Calculations on Si self-diffusion along the Σ11 (113)[1-10] symmetric tilt grain boundary in diamond-cubic Si (charge 0) with PBEsol (remark: not checked against measurements) yield a Si self-interstitial atom formation energy of 1.94 eV.